First-principles data

r²SCAN+rVV10 on rescaled r²SCAN geometries gives carbon hopping between interstitial positions in Si2 Zr1 (space group No. 63) (remark: not checked against measurements; the barrier within one plane is at rougher settings; one hop wasn't confirmed by a DFT saddle, so a barrier may be higher) an activation energy for migration in the (010) plane neglecting zero-point energy of 1.21 eV and an activation energy for migration in the (010) plane including r2SCAN zero-point energy of 1.17 eV.